DFT results

lacunar spinel GaV4Se8 (F-43m) by vdW-DF-cx → m$_{spin}$(V) 1.15 Bohr magnetons
lacunar spinel AlV$_{4}$S$_{8}$ (F-43m) by RPBE → m$_{spin}$(V) 1.09 Bohr magnetons